BaSr3S4 (P4/mmm) / r²SCAN / formation enthalpy -2.4 eV atom⁻¹
hexagonal HfNbCN (P-6m2) / revTPSS (remark: doubtful: it includes the strain energy of another functional's geometry) / formation enthalpy -1.2 eV atom⁻¹
Ta4VN5 (P-6m2) / vdW-DF-cx (remark: doubtful: it includes the strain energy of another functional's geometry) / formation enthalpy -1.6 eV atom⁻¹
Cs2K3LiF6 (C2) / r²SCAN+D4 (remark: doubtful: it includes the strain energy of another functional's geometry) / formation enthalpy -2.9 eV atom⁻¹
tetragonal Ag2HgGeTe4 (I-42m) / PBEsol / formation enthalpy -0.1 eV atom⁻¹
LuIr4Au (F-43m) / HSE06 / formation enthalpy -0.2 eV atom⁻¹
hexagonal La2AuSi3 (P-6m2) / PET-OMat-S (machine-learned potential) / formation enthalpy -0.8 eV atom⁻¹
tetragonal CaHfNi2 (P4/mmm) / WC / formation enthalpy -0.3 eV atom⁻¹
trigonal Ba2Pt3 (P-3m1) / rMS-RPBEl / formation enthalpy -0.6 eV atom⁻¹
monoclinic Co3Ag2Al (C2/m) / BEEF-vdW / formation enthalpy 0.2 eV atom⁻¹
trigonal BaLaPt2Bi2 (P-3m1) / r²SCAN / formation enthalpy -1.0 eV atom⁻¹
tetragonal LaCuAl3 (I4mm) / PET-OMat-S (machine-learned potential) / formation enthalpy -0.5 eV atom⁻¹
orthorhombic CaLaSi2 (Pmc21) / WC (remark: doubtful: it includes the strain energy of another functional's geometry) / formation enthalpy -0.7 eV atom⁻¹
tetragonal CsCuC2 (P4/mmm) / PBEsol / formation enthalpy 0.4 eV atom⁻¹
rhombohedral SrCaAsI (R3m) / LAK / formation enthalpy -1.6 eV atom⁻¹
KTlCu2Br2Cl2 (C2) / r²SCAN / formation enthalpy -1.1 eV atom⁻¹